{"compound": "NiO (100)/Ag3PO4 (110) stack", "method": "r2SCAN+rVV10", "interface separation energy [J/m²]": 1.12, "closest atomic contact across the interface [Å]": 2.09, "interface dipole Δ [eV]": -0.300}
{"compound": "Cmcm InPO4(011) on Fm-3m MgSe(100)", "method": "r2SCAN+rVV10", "interface separation energy [J/m²]": 0.997, "closest atomic contact across the interface [Å]": 1.94, "interface dipole Δ [eV]": 1.38}